{"compound": "CuAuSe2S2", "space_group": "P21/m", "method": "r²SCAN", "main component Vzz of the EFG tensor at Au [×10²¹ V/m²]": 22.7, "Au quadrupolar asymmetry parameter ηQ": 0.16}
{"compound": "BaMg2AuIn", "space_group": "I4mm", "method": "r²SCAN", "main component Vzz of the EFG tensor at Au [×10²¹ V/m²]": -10.2, "Au quadrupolar asymmetry parameter ηQ": 0.00, "absolute value of eQV_zz/h at the gold nucleus [MHz]": 135, "highest-frequency Au NQR line [MHz]": 67.4}
{"compound": "K2NaBP2", "space_group": "C2/m", "method": "r²SCAN + spin-orbit coupling", "undoped thermopower S at 900 K with relaxation time inversely proportional to the DOS [uV/K]": 46}
{"compound": "Y2PtAu3Ga4", "space_group": "P-4m2", "method": "r²SCAN", "main component Vzz of the EFG tensor at Pt [×10²¹ V/m²]": -5.67, "Pt quadrupolar asymmetry parameter ηQ": 0.00}
{"compound": "FeNiPt", "space_group": "Cm", "method": "r²SCAN + spin-orbit coupling", "MAE density [MJ/m³]": 0.12, "magnetic anisotropy energy (MAE) [meV per magnetic atom]": 0.014}
{"compound": "Ba2Zr7O16", "space_group": "R-3", "system": "Nb substitutional on Zr (NbZr), 3a site at x = 0, y = 0, z = 0, growth conditions giving the lowest defect formation energy", "method": "r²SCAN with HSE06 band edges", "E_form (EF at midgap) [eV]": -1.02}
{"compound": "Ba3Ag4Au2", "space_group": "C2/m", "method": "r²SCAN", "main component Vzz of the EFG tensor at Au [×10²¹ V/m²]": 23.5, "Au quadrupolar asymmetry parameter ηQ": 0.03, "absolute value of eQV_zz/h at the gold nucleus [MHz]": 310, "highest-frequency Au NQR line [MHz]": 155}
{"compound": "La2Ir3AuAs4", "space_group": "P-4m2", "method": "r²SCAN", "absolute value of eQV_zz/h at the gold nucleus [MHz]": 38.9, "highest-frequency Au NQR line [MHz]": 19.5}